DFT results

Formula, Case, Theory, Remark, Result
amorphous 3:1:1 indium-gallium-zinc oxide, "O atom (neighbours Zn at 2.02 Å (which has 5 O), In at 2.18 Å (6 O), In at 2.25 Å (6 O), In at 2.25 Å (6 O)), defect-free, quenched sample 7, 1 eV broadening, energy scale calibrated to ZnO's measured peak", r²SCAN with a full core hole, not checked against measurements; a learned potential made the glass, maximum cross-section σ_max of the 1st of 2 O K-edge absorption peaks 1.45 Mb; oxygen K-edge photoabsorption cross section at peak 2 of 2 0.76 Mb
amorphous GaZnO_x (Ga/Zn = 1/2), "O atom (neighbours Zn at 1.90 Å (which has 4 O), Ga at 1.97 Å (5 O), Zn at 2.02 Å (4 O), Zn at 2.24 Å (4 O)), defect-free, quenched sample 2, 1 eV broadening, energy scale calibrated to ZnO's measured peak", LAK with a full core hole on r²SCAN geometries, not checked against measurements; a learned potential made the glass, "maximum cross-section σ_max of the 1st of 4 O K-edge absorption peaks 1.22 Mb; oxygen K-edge photoabsorption cross section at peak 2 of 4 0.69 Mb; σ_peak (O K-edge XAS, peak 3 of 4) 0.47 Mb; photoabsorption cross-section σ at O K-edge peak 4 of 4 0.40 Mb"